Calculated properties

crystal; case; functional; remark; stable charge with the Fermi level at the VBM of GaN [e]; stable charge with the Fermi level at the CBM of GaN [e]
S_N at an interfacial N dangling bond with three Ga back-bonds in Si₃N₄ on the polar faces of GaN; distance from interface 2 1.0 Å, within GaN, (0001̄) N-face in contact with Si₃N₄; DFT (r2SCAN); "one site in one model; shallow levels aren't counted; the carrier is trapped on other atoms nearby"; 1; 0.00
interstitial H near the interface of SiO2 on GaN(1-100); 0.1 Å into the amorphous SiO2 from interface 1, bonded to 1 O at charge +1, bonded to 1 Si at charge -1; DFT (r2SCAN); "one site in one model; shallow levels aren't counted; its depth differs with its charge"; 1; -1